Simulation summary

The band of the O-H stretch of hydrogen-bonded OH bonded to Si (the lower in wavenumber of 2 such; one mode per cell) at the reacting site after the step O-SiMe3* + SiH(NMe2)3 → O-SiH(NMe2)2* + SiMe3(NMe2) (earlier: SiMe3(NMe2) binds at O-H and loses NMe2 as HNMe2) on (101)-oriented alpha-cristobalite SiO2 with 4.9 Q3 Si-OH surface sites per nm² (1.6 nm² cell) was studied in rev-vdW-DF2 (remark: the product may have lower forms), where its average length of the bonds undergoing the stretching vibration equals 1.030 angstrom.
The band of the Hf-F stretch of F bonded to Hf and Mo (one mode per cell) at the reacting site after the step O-MoF5* + H2O → O-MoF4(OH)* + HF (earlier: MoF6 binds at O-H and loses F as HF) on hydroxylated monoclinic HfO2(-111), with 2.3 terminal OH and 2.3 bridging OH per nm² (1.3 nm² cell) was studied in PBEsol (remark: other bonds also changed, which the equation doesn't show; the product may have lower forms), where its average length of the bonds undergoing the stretching vibration equals 2.142 angstrom.